| compound | space group | case | functional | remark | result |
|---|---|---|---|---|---|
| Ru(CH₃)Cl₃ adspecies on the Al termination of RuAl(100) | - | - | rev-vdW-DF2 | - | net Bader charge on the adsorbate -2.66 e; work function change on adsorption (one adsorbate per 1.07 nm²) 0.95 eV; highest harmonic wavenumber of the adsorbate 2934 cm-1 |
| gas-phase reaction Sr(OiPr)2 → Sr(OH)(OiPr) + propene | - | - | PBE0-D3(BJ) | - | magnitude of the transition state's imaginary frequency 462 cm-1; C-H distance in the transition state (breaking bond) 1.719 Å; O-C distance in the transition state (breaking bond) 1.552 Å; O-H distance in the transition state (forming bond) 1.053 Å |
| wurtzite Al₀.₆₇Sc₀.₃₃N containing 12.5 at.% lutetium relative to total cations | - | cell and ions relaxed to zero stress, single Al₂₆Sc₁₆Lu₆N₄₈ SQS cell | r²SCAN+rVV10 | - | effective coordination number of N 3.7; mean bond length of N 1.980 Å |
| fully H-covered 4H-SiC(0001) with one adatom on each top Si site | - | reaction Mo(CO)6 → Mo(CO)5* + CO, lateral cell area: 0.98 nm² | ωB97M-V//r²SCAN+rVV10 | not checked against measurements; on the hexagonally stacked one of this polytype's two terraces | reaction energy (from the separated reactants to the adsorbed products) 0.47 eV; reaction energy (from the separated reactants to the separated products) 0.63 eV; desorption energy of the gaseous product 0.17 eV |
| monoclinic ZnGaInO₄ | P2/m | zinc monovacancy, Ga and Zn ordered in rows, charge -1, spin 1/2, about Cs symmetry, nucleus: In with 6 O at 2.13 to 2.23 Å, 2.21 Å from the atom with the most spin, mean of 2 alike | PBEsol on HSE06 geometries | this charge is never the stable one | quadrupole coupling eQVzz/h of ¹¹⁵In 190 MHz; net spin on the atom (in its Voronoi cell) -0.003 electrons |
| non-crystalline Al₂O₃ layer over a non-crystalline SiO₂ underlayer | - | O atom (bonded to 2 Si at 1.55 to 1.68 Å with an angle of 146°; 2.4 Å from the defect's centre; 6.4 Å into the amorphous SiO2 from the interface) at an O vacancy (charge +2; 5.9 Å into the amorphous SiO2 from the interface) in a stack | HSE06 ΔSCF | atoms' shifts narrowly missed their lab check; one small model of the interface; includes this model's interface dipole | core-level O 1s binding-energy shift (relative to the mean line inside the amorphous Al2O3 without the defect) 4.02 eV |
| aqueous-phase reaction of HF plus H₃O⁺ with the hafnium silicate model cluster Hf(OH)₃–OSi(OH)₃ that breaks the Hf–O bond | - | pathway with the new ligand coordinating to the metal first, 3 additional explicit waters, preformed etchant complex at 1 mol/L | ωB97M-V/C-PCM//B3LYP-D4 | this method missed its lab check; the metal has fewer neighbors than in many solids, so may react far more easily than its film; the metal may hold too few waters; ωB97M-V's barriers on metals are below measured ones; forms with a further bridge, which can be much lower, were left out | Gibbs energy barrier at 25 °C (largest rise from the reactants or any minimum reached first) 76.8 kJ/mol; log10 of the Eyring rate per bond in s⁻¹ (25 °C, 1 mol/L of preassociated etchant) -0.7 |
| near-interface oxygen vacancy in a-Al₂O₃/a-InGa₃Zn₂O₈ | - | in the amorphous InGa₃Zn₂O₈, 1.1 Å away from interface 1 | HISS | one site in one model; one charge is only metastable; the glass itself may hold the carrier; a lower structure may be missing; the same calculation in HSE06 missed its lab check | transition level above valence band of amorphous InGa3Zn2O8 (+2/0) 4.28 eV |
| gas-phase reaction ZrCp(NMe2)3 → ZrCp(NMe2)2 + NMe2 | - | - | a collision-limit estimate on r²SCAN-D4//PBE0-D3(BJ) | not checked against measurements | log10 of an upper bound on the high-pressure rate constant in s⁻¹ (200 °C) -15.7; log10 of an upper bound on the high-pressure rate constant in s⁻¹ (300 °C) -9.5; log10 of an upper bound on the high-pressure rate constant in s⁻¹ (400 °C) -5.1 |
| ZnO | - | iron replacing zinc, defect density 1e20 cm-3, +1 charge state, 5 unpaired spins, electron-phonon scattering not included | r²SCAN + T-matrix and Boltzmann transport | this method missed its lab check on dopants that give free carriers; leaves out scattering by the defect's spin or reorientation | mean phonon-defect scattering rate from the mass change alone (1.5 THz) 0.020 ns⁻¹; mean phonon-defect scattering rate from the mass change alone (2 THz) 0.072 ns⁻¹; mean phonon-defect scattering rate from the mass change alone (3 THz) 0.99 ns⁻¹; mean phonon-defect scattering rate from the mass change alone (4 THz) 1.8 ns⁻¹ |
| In-doped wurtzite ZnO with In on 4.17% of cation sites and charge-compensating vacancies on 2.08% of cation sites | - | cell and ions relaxed to zero stress, single Zn₄₅In₂O₄₈ SQS cell | LDA | not checked against measurements | lattice constant a 3.207 Å; lattice constant c 5.137 Å |
| free pair of neutral palladium and silver atoms | - | lowest electronic state found, classical scattering, repulsive part of the potential, vs. center-of-mass energy | scalar-relativistic r²SCAN | not checked against measurements | momentum-transfer cross section (at 100 eV) 5.09 Å²; momentum-transfer cross section (at 300 eV) 3.27 Å²; momentum-transfer cross section (at 1000 eV) 1.85 Å²; momentum-transfer cross section (at 3000 eV) 1.03 Å² |
| gas-phase dissociative ionization e⁻ + CuCp(NMe3) → CuCp⁺ + NMe3 + 2 e⁻ | - | - | ωB97M-V//ωB97X-D3(BJ) | not checked against measurements | thermochemical threshold energy at 0 K 9.03 eV |
| gas-phase reaction AsCl3 + NH3 → AsCl2(NH2) + HCl | - | - | ωB97M(2)//PBE0-D3(BJ) | not checked against measurements; the barrier from the reactants' complex may be much higher | activation enthalpy at 298 K (one step, from separated reactants) 33.5 kJ/mol |
| 1,2,4-triazole adsorbed on β-Si3N4(0001) with 6.0 NH2 and 6.0 NH per nm² | - | coverage 0.67 per nm², intact | HSE06-D3//r²SCAN+rVV10 | not checked against measurements | adsorption energy (negative if bound) -0.73 eV |
| Si2N2O on Si(001) | - | Si dangling bond (backed by three Si, a centre of the Pb family) near the interface, 0.9 Å into the Si from interface 1 | HSE | one site in one model | net spin moment (charge state -1) 0.00 μB; length of the Si atom's shortest bond, to Si (charge state -1) 2.354 Å; intrinsic atomic orbital (IAO) charge of the Si atom (charge state -1) -0.31 e |
| Ge | - | substitutional tantalum, Δμ_i = 0 for all elements, relative to the elemental phases | rev-vdW-DF2 with HSE06 band edges | an unsure finite-size correction; not checked against measurements | formation energy with Fermi level in mid gap 3.32 eV; most stable charge with Fermi level in mid gap -1 e |
| 2D In₂S₃ monolayer of the α-In₂Se₃ structure type | - | in a form with sixfold metals and the middle anion moved along a lattice vector, on the polar form's lattice | r²SCAN | not checked against measurements | energy relative to the polar form 20.30 meV per 5-atom cell |
| gas-phase reaction SiMe3(NEt2) + NH3 → SiMe2(NH2)(NEt2) + CH4 | - | - | PBE0-D3(BJ) | - | magnitude of the transition state's imaginary frequency 764 cm-1; N-H distance in the transition state (breaking bond) 1.113 Å; Si-C distance in the transition state (breaking bond) 2.478 Å; C-H distance in the transition state (forming bond) 1.638 Å; Si-N distance in the transition state (forming bond) 1.917 Å |
| model native oxide of Cu: Cu₂O(100), bridging OH coverage 5.6 per nm² | - | reaction [C2H3O2]* + Ru(tmm)(CO)3 → [C2H3O2]Ru(tmm)(CO)2* + CO (Ru(tmm)(CO)3 = tricarbonyl(trimethylenemethane)ruthenium) at a full inhibitor layer of acetic acid (bound by AcOH + OH* → C2H3O2* + H2O; 5.6 per nm²), less one molecule per cell,, lateral cell area: 1.43 nm² | optB88-vdW//r²SCAN+rVV10 | not checked against measurements | reaction energy (from the separated reactants to the adsorbed products) 0.78 eV; reaction energy (from the separated reactants to the separated products) 0.91 eV |
| the reaction Ti(N(CH3)2)3(NH2)(Cp)* + H* → Ti(N(CH3)2)2(NH2)(Cp)* + HN(CH3)2* on N/Ti-terminated TiN(100) | - | - | rev-vdW-DF2 | this method missed its lab check; the saddle is only one stage's, and another may be higher; DFT didn't follow the whole path | activation barrier from the separately adsorbed reactants 0.85 eV |
| a-InGaZnO (In:Ga:Zn = 1:3:2) | - | H atom (neighbours Zn at 1.75 Å (which has 4 O); nearest O at 2.31 and 2.40 Å) with the most spin in its sphere at interstitial H (charge 0; as H on metal; nearest metals Zn at 1.7 Å, Ga at 2.8 Å, Ga at 2.8 Å, Zn at 3.0 Å and Zn at 3.1 Å) | LAK on r²SCAN geometries | a learned potential made the glass; the structure isn't a minimum in HSE06; this form is never the stable one in HSE06 | net s spin on the atom (in its PAW sphere) 0.270 electrons |
| Ru(0001) with one hcp-bound O atom per four top-layer Ru atoms (2×2 periodicity) | - | C atom (bonded to 2 N, and to O of the surface) of intact adsorbed 1,3-dimethylimidazol-2-ylidene, surface concentration Γ = 0.99 nm⁻² | PBEsol ΔSCF on r²SCAN+rVV10 geometries | its lab check passed, but had no case like this; a bond of the surface opens | core-level C 1s binding energy (from the Fermi level, calibrated to one measured line) 287.81 eV |
| the gas-phase reaction P(OEt)3 → P(OH)(OEt)2 + C2H4 | - | - | transition-state theory on r²SCAN-D4//PBE0-D3(BJ) | not checked against measurements | log10 of the high-pressure rate constant in s⁻¹ (200 °C) -12.0; log10 of the high-pressure rate constant in s⁻¹ (300 °C) -7.5; log10 of the high-pressure rate constant in s⁻¹ (400 °C) -4.4 |
| layered hexagonal (held flat) AlN with B on 16.7% of the cation sites | - | clamped to the wurtzite phase's (0001) plane at +3% biaxial strain, one quasi-random Al40B8N48 cell | GGA-PBEsol | not checked against measurements | lattice constant a 3.116 Å; lattice constant c 4.525 Å |
| gaseous GaMe(iPr) | - | name: isopropyl(methyl)gallium | ωB97X-D3(BJ) | - | Hirshfeld charge on the Ga atom 0.29 e; Hirshfeld charge on the methyl ligand -0.16 e; Hirshfeld charge on the isopropyl ligand -0.13 e; Hirshfeld spin population on the Ga atom 0.72; Hirshfeld spin population on the methyl ligand 0.12; Hirshfeld spin population on the isopropyl ligand 0.16 |
| a-InGaZnO (In:Ga:Zn = 5:1:6) | - | O atom (bonded to 3 In and 1 Zn; 2.66 Å from the defect) at an O vacancy holding one H (charge -1; as H on metal; the missing O was bonded to 1 In, 1 Ga and 1 Zn; nearest metals In at 1.7 Å, In at 2.0 Å, In at 2.3 Å, Zn at 2.3 Å and Zn at 3.7 Å) | r²SCAN | such values missed their lab check; a learned potential made the glass; the structure isn't a minimum in HSE06; metals trap two of the electrons, and in HSE06 such forms are almost never as stable as charge +1 | quadrupole coupling C_Q of ¹⁷O 2.61 MHz; field-gradient asymmetry η 0.72 |
| cubic BN | F-43m | carbon replacing nitrogen, charge 0, spin 1/2, about C3v symmetry, nucleus: B with 4 N at 1.56 Å, 3.88 Å from the atom with the most spin, mean of 3 alike | PBEsol on HSE06 geometries | - | isotropic ¹¹B hyperfine coupling a 0.34 MHz; axial ¹¹B hyperfine coupling b (A∥ = a + 2b) 0.80 MHz; quadrupole coupling eQVzz/h of ¹¹B -0.12 MHz; net spin on the atom (in its Voronoi cell) 0.004 electrons |
| H/InN(0001), with the reaction site excluded from the H coverage | - | reaction NH3(g) + CH3* → NH2* + CH4(g) (exchange with a surface group; the molecule's H atom bonds to the surface group's C atom, and the rest of the molecule stays on the surface) at a surface In atom, θ(H) = 3/4, H adsorbed on a neighbouring In atom, in-plane cell area 1.30 nm² | transition-state theory on r²SCAN+rVV10 | not checked against measurements | log10 of the rate of crossing the barrier in s⁻¹ (from the gas at 1 Torr, per free site, 550 °C) 3.5; log10 of the rate of crossing the barrier in s⁻¹ (from the gas at 1 Torr, per free site, 700 °C) 3.3; log10 of the rate constant of crossing the barrier in s⁻¹ (from the adsorbed state, 400 °C) 3.2; log10 of the rate constant of crossing the barrier in s⁻¹ (from the adsorbed state, 550 °C) 4.9; log10 of the rate constant of crossing the barrier in s⁻¹ (from the adsorbed state, 700 °C) 6.1 |
| monoclinic HfO₂ | - | complex of yttrium replacing hafnium and an oxygen monovacancy, charge 0, spin 1/2, on the O site with 3 Hf at a mean 2.08 Å, about C1 symmetry, nucleus: O with 3 Hf at 2.04 to 2.18 Å, 3.73 Å from the atom with the most spin | HSE | - | isotropic ¹⁷O hyperfine coupling a -8.77 MHz; axial ¹⁷O hyperfine coupling b (A∥ = a + 2b) -1.58 MHz; quadrupole coupling eQVzz/h of ¹⁷O 1.20 MHz; field-gradient asymmetry η 0.70; net spin on the atom (in its Voronoi cell) 0.037 electrons; net s spin on the atom (in its PAW sphere) 0.001 electrons |
| gas-phase reaction Hf(nPr)(NMe2)3 → Hf(NMe2)3 + nPr | - | - | a collision-limit estimate on CCSD(T)//PBE0-D3(BJ) | not checked against measurements | log10 of an upper bound on the high-pressure rate constant in s⁻¹ (200 °C) -14.7; log10 of an upper bound on the high-pressure rate constant in s⁻¹ (300 °C) -8.6; log10 of an upper bound on the high-pressure rate constant in s⁻¹ (400 °C) -4.4 |
| BCl₃ on amorphous SiO₂ with 4.1 OH/nm² | - | adsorbed as the whole molecule, 0.69 per square nanometre | r²SCAN+rVV10 | one small patch, and a learned potential made the glass; the surface is metastable, as it has a lower form | deformation energy of the surface 0.67 eV; deformation energy of the adsorbate 1.33 eV; interaction energy of the deformed adsorbate and surface -2.84 eV; nonlocal dispersion term of the adsorption energy -0.22 eV; zero-point energy change on adsorption 0.03 eV; highest harmonic wavenumber of the adsorbate 913 cm-1 |